Computed values

Compound  Space group  System  Theory  Remark  Result
La1 P1 Rh1  I4₁md  -  vdW-DF-cx  -  mean density of states in a window of roughly ±0.2 eV centred on EF 0.567 states/eV per atom
RuRh2NiAl4  P4mm  (110) surface, 10.5 Å film  PBEsol  -  surface energy σ 2.16 J/m2
Al1 La2 Si1  Pmc2₁  (010) facet, 12.1-Å-thick slab  PBEsol  -  vacuum work function 3.36 eV
HfZrTa2Se8  -  neutral Se vacancy (next to 2 Hf and 1 Ta) in a sheet, 36-atom cell  r2SCAN  -  z_max − z_min of the atomic positions 3.505 Å; mean radial displacement of the defect's first coordination shell (positive outward) 0.386 Å; maximum change in position of a host atom 0.423 Å
La1 Sn1 Zn1  P6₃/mmc  hafnium on the lanthanum site (site 1 of 2), 1 in every 12 substituted  HSE06  -  mean density of states in a window of roughly ±0.4 eV centred on EF 0.243 states/eV per atom
Br6 Fe1 Zr1  C2/m  -  DD-r2SCANH  doubtful  calculated largest energy gap near the Fermi level 3.705 eV
Al5 Fe4 Ir1  P4/mmm  (110) facet, 4.1-Å-thick slab  PBEsol  -  vacuum work function 4.59 eV
Al1 Mo2 N4 W1  P3m1  neutral vacancy on the nitrogen sublattice (next to 1 Mo and 3 W), 32-atom host supercell, chemical potentials taken from the elemental phases  HSE06  doubtful: it includes the strain energy of another functional's geometry  formation enthalpy 0.55 eV
Ir1 La6 Te2  P6̄2m  -  HSE06  -  bulk modulus K 52 GPa
Au3 Pd1 Sr4 Zn4  Pm  -  r2SCAN+D3(BJ)  -  mean density of states in a window of roughly ±0.4 eV centred on EF 0.527 states/eV per atom; E_mix (ref. SrPdZn and SrAuZn, both Pnma) 2.266 meV atom⁻¹
Cl6 Ir1 Li2  R3̄  -  rev-vdW-DF2  -  atomic volume 20.4 Å³ per atom
C1 F1 Fr1 O3 Pb1  P6̄m2  (112̄0) facet, 13.5-Å-thick slab  MS-B86bl  doubtful: it includes the strain energy of another functional's geometry  surface energy σ 0.05 J/m2